Ti3SiO8 (P2/m), Bi substituting for Si, 1 in 4 by PET-OMat-S (machine-learned potential) → substitution energy 5.35 eV